Q: What does r2SCAN give for Ba2Pd6InB (Fm-3m)?
A: The volume per atom is 21.6 Å^3/atom.

Task: estimate the r2SCAN result for Fe6Al9Ge (P4mm).
Answer: B0 122 GPa

Task: estimate the r²SCAN+U result for trigonal Fe2NiSiO6 (P-3).
Answer: maximum magnetic moment on an individual atom 3.96 μ_B, spontaneous magnetization 0.00 T and FM stabilisation energy against the most favourable competing order -165 meV per magnetic atom

Task: estimate the r2SCAN result for trigonal Cu2RhSc (P3).
Answer: formation energy from the elements -0.51 eV/atom

Task: estimate the r2SCAN result for monoclinic Sn2Al3F17 (C2/m).
Answer: shear modulus G 67 GPa and modulus of elasticity in tension 166 GPa

Q: What does r2SCAN give for BaNb2Ni (Cmce)?
A: The density ρ is 5.46 g/cm^3, the E_hull (compound itself excluded from the hull) is 99 meV atom⁻¹, the cohesive energy per atom is 4.92 eV/atom and the electronic DOS g(EF) is 1.12 per eV per atom.

Q: What does r2SCAN give for tetragonal PdFe6 (P4/nmm)?
A: The volume per atom is 12.3 Å^3/atom.

Q: What does r²SCAN+U give for monoclinic MnCaO2 (C2/c)?
A: The magnetic moment per atom is 0.00 μB per atom.